| formula | method | W$_{sep}$ [J/m^2] |
|---|---|---|
| TiC/2.1 nm HfO$_2$/0.7 nm SiO$_2$ (O-plane vacancies: 3, contact-plane vacancies: 4, 2nd plane: 3 N) | DFT (PBE) | 9.35 |
| TiN on 2.2 nm HfO2 and 0.5 nm SiO2, oxygen plane with 1 C and 2 N | DFT (PBE) | 7.85 |